Formula; Symmetry; Case; Method; Workfunction [eV]
intermetallic NbW8(100) surface; I4/mmm; 4.8 Å thick; HSE12; 3.75
intermetallic IrNiCu2(110) surface; P4mm; 5.5 Å thick; DFT (r2SCAN); 4.93
intermetallic MoAl(110) surface; Fd-3m; 6.5 Å thick; DFT (r2SCAN); 4.52
titanium platinum silicide Ti2PtSi2; P4/mbm; (100) slab, 12.4 Å thick; hybrid DFT (HSE06); 3.89
intermetallic Ru4Ni3(001) surface; C2/m; 15.2 Å thick; DFT (r2SCAN); 4.69
copper germanide Cu8Ge; I4/mmm; (100) slab, 7.6 Å thick; DFT (r2SCAN); 4.50
intermetallic Nb3Al2(100) surface; P4/mbm; 17.4 Å thick; AM05; 3.79
hafnium titanium germanide HfTiGe; P-62m; (10-10) slab, 6.1 Å thick; BEEF-vdW; 4.11
hafnium nickel phosphide HfNi4P2; P4_2/mnm; (001) slab, 5.3 Å thick; DFT-PBEsol; 4.63
niobium nitride Nb3N2; R-3c; (0001) slab, 10.3 Å thick; mBEEF; 4.78
intermetallic Cu2Al(11-20) surface; P-3m1; 8.2 Å thick; hybrid DFT (HSE06); 4.67
MnAlSi; P4/nmm; (001) surface, 17.1 Å film; v2-sregTM; 4.76